1. CaPd<sub>2</sub>GaGe (calcium palladium gallium germanide) in P4/nmm, tetragonal: vdW-DF-cx (remark: doubtful: it includes the strain energy of another functional's geometry) formation energy from the elements -0.71 eV/atom
2. La4Ni3Sb8 in P-4m2: rev-vdW-DF2 (remark: doubtful: it includes the strain energy of another functional's geometry) formation energy from the elements -0.81 eV/atom
3. Ti<sub>2</sub>Pd<sub>3</sub> intermetallic in Cmcm, orthorhombic: optPBE-vdW (remark: doubtful: it includes the strain energy of another functional's geometry) formation energy from the elements -0.58 eV/atom
4. P3 Sb1 Sn2 Sr4 in Cm, monoclinic: LDA (remark: doubtful: it includes the strain energy of another functional's geometry) formation energy from the elements -0.88 eV/atom
5. Al2 Ca1 In2 Se8 Sr1 in P422, tetragonal: HSE06 formation energy from the elements -1.27 eV/atom
6. Al2 As1 P1 in R-3m, rhombohedral: r²SCAN+SOC (remark: doubtful: it includes the strain energy of another functional's geometry) formation energy from the elements -0.32 eV/atom
7. Al2 C3 N3 Ti8 in P-3m1, trigonal: r2SCAN formation energy from the elements -1.29 eV/atom
8. IrRhNi2Al4 in R-3m: MACE-MPA-0 (machine-learned potential) formation energy from the elements -0.81 eV/atom
9. In<sub>2</sub>ZrF<sub>6</sub> (indium zirconium fluoride) in C2/m, monoclinic: r2SCAN formation energy from the elements -3.04 eV/atom
10. Sb6SeS5 in P1: r²SCAN+D3(BJ) (remark: doubtful: it includes the strain energy of another functional's geometry) formation energy from the elements -0.17 eV/atom
11. MnCu<sub>2</sub>Ge (manganese copper germanide) in Cmcm, orthorhombic: r2SCAN formation energy from the elements -0.05 eV/atom
12. LuInI<sub>6</sub> (lutetium indium iodide) in C2, monoclinic: r²SCAN+D3(BJ) formation energy from the elements -1.35 eV/atom
13. Ti<sub>6</sub>CoSe<sub>2</sub> (titanium cobalt selenide) in P-62m, hexagonal: HSE06 (remark: doubtful: it includes the strain energy of another functional's geometry) formation energy from the elements -0.67 eV/atom
14. TaCrAlC (tantalum chromium aluminum carbide) in P6<sub>3</sub>mc, hexagonal: HSE06 (remark: doubtful: it includes the strain energy of another functional's geometry) formation energy from the elements -0.09 eV/atom
15. Zr2Ru3NiGe3 in Amm2: PET-OMat-S (machine-learned potential) formation energy from the elements -0.51 eV/atom
16. MgBeCd4Zn2Te8 in Cm: HSE06 formation energy from the elements -0.61 eV/atom